DFT results

formula & system & method & remark & smallest pseudocubic lattice constant [Å] & median of the three pseudocubic lattice parameters [Å] & longest pseudocubic lattice constant [Å] \\
\hline
Ba:ZrO$_2$ in the antipolar Pbca phase, 6.25 cation% Ba, with compensating V_O on 3.12% of O sites & fully relaxed Zr$_{30}$Ba$_2$O$_{62}$ supercell, one special quasi-random structure & r2SCAN+rVV10 & not checked against measurements & 5.029 & 5.150 & 5.305 \\
Be:HfO$_2$ in the antipolar Pbca phase, 9.38 cation% Be, with compensating V_O on 4.69% of O sites & fully relaxed Hf$_{29}$Be$_3$O$_{61}$ supercell, one special quasi-random structure & r2SCAN & not checked against measurements & 5.012 & 5.076 & 5.203 \\
Mn:ZrO$_2$ in the antipolar Pbca phase, 3.12 cation% Mn, with compensating V_O on 1.56% of O sites & fully relaxed Zr$_{31}$MnO$_{63}$ supercell, one special quasi-random structure & LDA & not checked against measurements & 4.984 & 5.042 & 5.205 \\
tetragonal (P42/nmc) phase of Hf$_{0.5}$Zr$_{0.5}$O$_2$ doped with Al on 6.25% of cation sites, with 1.56% of the O sites vacant for charge compensation & lattice-matched to the polar phase's (111) plane under +2% biaxial strain, own minimum-energy orientation, cation disorder from a single Hf$_{15}$Zr$_{15}$Al$_2$O$_{63}$ SQS & LDA & not checked against measurements; the tetragonal cell is distorted, and is tetragonal only on average & 5.029 & 5.031 & 5.153 \\
tetragonal (P42/nmc) phase of ZrO$_2$ doped with Al on 6.25% of cation sites, with 1.56% of the O sites vacant for charge compensation & fully relaxed Zr$_{30}$Al$_2$O$_{63}$ supercell, one special quasi-random structure & HSE06 & not checked against measurements & 5.060 & 5.060 & 5.198 \\
monoclinic (P21/c) Hf0.5Zr0.5O2 with Gd on 12.5% of the cation sites and compensating vacancies on 3.12% of the O sites & clamped to the polar phase's (111) plane at +2% biaxial strain, in its own lowest orientation, one quasi-random Hf14Zr14Gd4O62 cell & PBEsol & not checked against measurements & 5.016 & 5.151 & 5.341 \\
HfO$_2$:Sc,P (9.38 and 9.38 cat%, respectively) in the monoclinic P21/c phase & fully relaxed Hf$_{26}$Sc$_3$P$_3$O$_{64}$ supercell, one special quasi-random structure & HSE06 & not checked against measurements & 5.121 & 5.130 & 5.339 \\
non-polar Pbcn phase of HfO$_2$ with 12.5% of the cations replaced by B and 3.12% of the O sites vacant for charge compensation & fully relaxed Hf$_{28}$B$_4$O$_{62}$ supercell, one special quasi-random structure & r2SCAN+rVV10 & not checked against measurements & 4.862 & 5.143 & 5.705 \\
antipolar o-ZrO$_2$ (Pbca) with 6.25% of cation sites occupied by Sc and 6.25% by Ta & fully relaxed Zr$_{28}$Sc$_2$Ta$_2$O$_{64}$ supercell, one special quasi-random structure & r2SCAN & not checked against measurements & 5.029 & 5.085 & 5.254 \\
tetragonal (P42/nmc) phase of Hf$_{0.5}$Zr$_{0.5}$O$_2$ doped with Lu on 18.8% of cation sites, with 4.69% of the O sites vacant for charge compensation & fully relaxed Hf$_{13}$Zr$_{13}$Lu$_6$O$_{61}$ supercell, one special quasi-random structure & r2SCAN+rVV10 & not checked against measurements; nearer to cubic than to tetragonal & 5.105 & 5.112 & 5.117 \\
antipolar orthorhombic (Pbca) Hf0.5Zr0.5O2 with Ti on 25% of the cation sites & stress-free, one quasi-random Hf12Zr12Ti8O64 cell & r2SCAN & not checked against measurements & 4.944 & 5.017 & 5.183 \\
vacancy-compensated Y-doped HfO$_2$ (monoclinic, P21/c) with 6.25% Y on cation sites and 1.56% vacancies on O sites & fully relaxed Hf$_{30}$Y$_2$O$_{63}$ supercell, one special quasi-random structure & LDA & - & 5.072 & 5.154 & 5.234 \\
antipolar o-ZrO$_2$ (Pbca) with 3.12% of cation sites occupied by Y and 3.12% by Ta & fully relaxed Zr$_{30}$YTaO$_{64}$ supercell, one special quasi-random structure & r2SCAN+rVV10 & not checked against measurements & 5.036 & 5.087 & 5.261 \\
antipolar orthorhombic (Pbca) ZrO2 with Sc on 6.25% of the cation sites and compensating vacancies on 1.56% of the O sites & stress-free, one quasi-random Zr30Sc2O63 cell & r2SCAN & not checked against measurements & 5.046 & 5.108 & 5.260 \\
tetragonal (P42/nmc) phase of ZrO$_2$ doped with Be on 3.12% of cation sites, with 1.56% of the O sites vacant for charge compensation & lattice-matched to the polar phase's (001) plane under +2% biaxial strain, own minimum-energy orientation, cation disorder from a single Zr$_{31}$BeO$_{63}$ SQS & r2SCAN+rVV10 & not checked against measurements; the tetragonal cell is distorted, and is tetragonal only on average & 5.055 & 5.179 & 5.375 \\
non-polar orthorhombic (Pbcn) HfO2 with N on 3.12% of the anion sites and compensating vacancies on 1.56% of the O sites & stress-free, Hf32O61N2 cell & PBEsol & not checked against measurements & 4.922 & 5.202 & 5.697 \\